Task: estimate the r²SCAN+rVV10//rev-vdW-DF2 result for the elementary step AlH(CH3)I* → Al(CH3)I* + H* on the Al/Cu-terminated θ-CuAl2(101) surface (remark: the same calculation in rev-vdW-DF2 missed its lab check).
Answer: E_a from the adsorbed reactant 0.26 eV and apparent activation barrier, referenced to the gas-phase reactant -1.68 eV

Task: estimate the rev-vdW-DF2 result for RhO2* dissociation to RhO* + O* at the (100) surface of rhodium (remark: this method missed its lab check).
Answer: E_a from the adsorbed reactant 0.48 eV

Task: estimate the r²SCAN+rVV10//rev-vdW-DF2 result for the reaction Ir(cod)(Cp)* → Ir(Cp)* + cod* on Ir(111) precovered with 5.6 NH per nm² (1.61 nm² cell, cod: 1,5-cyclooctadiene) (remark: the same calculation in rev-vdW-DF2 missed its lab check on clean surfaces' barriers; the layer has a lower arrangement that the search missed; the search may have missed a lower arrangement of the layer; DFT didn't follow the whole path).
Answer: E_a from the adsorbed reactant 2.34 eV and apparent activation barrier, referenced to the gas-phase reactant 1.07 eV

Task: estimate the RPBE//rev-vdW-DF2 result for the surface reaction SiH3Br(ads) → SiH3(ads) + Br(ads) on ScSi(010) with mixed Sc/Si termination (c < a < b) (remark: the saddle has no imaginary mode on a rigid slab; it probably has a faster way to split; the saddle is mainly another motion than the bond's breaking).
Answer: E_a from the adsorbed reactant 0.03 eV and apparent activation barrier, referenced to the gas-phase reactant -0.91 eV

Q: What does optB88-vdW//rev-vdW-DF2 give for the reaction AlH(N(CH3)2)2* → AlH(N(CH3)2)* + N(CH3)2* on Al-terminated Ni2Al3(10-11) (remark: the same calculation in rev-vdW-DF2 missed its lab check)?
A: The E_a from the adsorbed reactant is 0.78 eV and the apparent activation barrier, referenced to the gas-phase reactant is -2.53 eV.

Task: estimate the r²SCAN+rVV10//rev-vdW-DF2 result for the reaction SiH3N(CH3)2* → N(CH3)2* + SiH3* on Si-terminated Mo3Si(110) precovered with 16.3 O per nm² (1.35 nm² cell) (remark: the same calculation in rev-vdW-DF2 missed its lab check on clean surfaces' barriers; the surface itself rearranges; the layer rearranges into a lower form than its reference; it may split as it lands; the barrier may be too high, as the path starts above the reactants' lowest state; counts from the reactant's rearranged layer; the top may be too high, as its layer is in a higher form than the reactant's; the search may have missed a lower arrangement of the layer; may include a further rebuilding of the surface).
Answer: E_a from the adsorbed reactant 2.48 eV

Q: What does r²SCAN+rVV10//rev-vdW-DF2 give for SiH(CH3)3* → SiH(CH3)2* + CH3* over Mo(110) precovered with acetylacetonate at 2.3 nm⁻² (1.75 nm² cell, acac: acetylacetonate) (remark: the same calculation in rev-vdW-DF2 missed its lab check on clean surfaces' barriers; the layer has a lower arrangement that the search missed; only an estimate, as no saddle converged; further bonds break past the saddle)?
A: The E_a from the adsorbed reactant is 1.03 eV and the apparent activation barrier, referenced to the gas-phase reactant is 0.55 eV.

Task: estimate the RPBE//rev-vdW-DF2 result for the reaction H2* → 2 H* on Si-terminated IrSi(011) (axes b < a < c) precovered with 12.7 H per nm² (1.57 nm² cell) (remark: DFT didn't follow the whole path).
Answer: E_a from the adsorbed reactant 0.30 eV, activation energy of the reverse reaction from the separately adsorbed products 0.56 eV and apparent activation barrier, referenced to the gas-phase reactant 0.33 eV